Calculated properties

ordered W0.25Mo0.75S2 (space group P-6m2, no. 187) ((0001) biaxial strain, ε = +0.5%) was studied in PBE+D3(BJ), where its electron effective mass equals 0.61 m_e.

tricalcium tungstate (space group P21/c, no. 14) ((001) biaxial strain, ε = -0.8%) was studied in GGA-PBE, where its electron effective mass equals 1.17 m_e.

Within AM05+U, CdK2H2Br2 (space group P4/mmm, no. 123) is found to have an electron effective mass of 0.48 m_e.

Within AM05, ordered In0.2Al0.8N (space group R-3m, no. 166) ((0001) biaxial strain, ε = -0.75%) is found to have an electron effective mass of 0.51 m_e.

BeZnSnGeP4 (space group I-4) (+0.75% shear strain between [001] and [110]) was studied in GGA-PBEsol, where its electron effective mass equals 0.45 m_e.

Within GLLB-SC, AlNa3P2 (space group C2/c, no. 15) ((001) biaxial strain, ε = -1.5%) is found to have an electron effective mass of 0.56 m_e.

AsBiO4 (space group Cmcm) was studied in GGA-PBE, where its electron effective mass equals 0.50 m_e.

KLaTi2O6 (space group P4/mmm) (-3% biaxial strain in the (100) plane) was studied in GGA-PBE, where its electron effective mass equals 0.55 m_e.